Calculated properties

Si: the Si(001) surface with 1 C, 1 Ge and 1 H added, structure b05b10 | PBEsol | energy from the start -0.42 eV